Calculated properties

When a sheet of RhTeCl (C2/m) (2 layers) is calculated with optB88-vdW, the m_e* is 0.43 m_e.
We ran r2SCAN+rVV10 on Zn substituting for In in Sc3Pd2In3 (P-62m) (1 in 9) (remark: doubtful: it includes the strain energy of another functional's geometry) and found that its energy of substitution is 0.55 eV.
We ran DFT-HSE06 on ordered Rb0.25K0.75InSbH (R3m) and found that its ΔH_f is -0.33 eV atom⁻¹.
We ran optPBE-vdW on La4Lu2IrTe2 (Amm2) and found that its density of states within about 0.4 eV of the Fermi energy is 0.998 states/eV per atom.
We ran PET-OMat-S (machine-learned potential) on a neutral As vacancy (site 2 of 3) in La4As3Se (P2/c) (32-atom cell, from the pure elements) and found that its formation energy E_f is 3.77 eV.
When the (010) surface of In4AlAs3Sb2 (Cm) (6.5 Å film) is calculated with DFT-PBEsol, the electron affinity (EA) is 4.58 eV.
When intermetallic Sc3Rh4Cu(10-10) (R-3m) (5.1 Å film) is calculated with DFT-r2SCAN, the calculated E_gap is 0.00 eV.
We ran DFT-PBEsol on a neutral vacancy on the Ge sublattice (VGe) (next to 4 Se and 2 Te) in ordered Sn0.25Ge0.75Se0.5Te0.5 (Pm) (32-atom cell) and found that its average outward movement of the atoms coordinating the defect site is 0.023 Å and its maximum atomic displacement in the host lattice is 0.352 Å.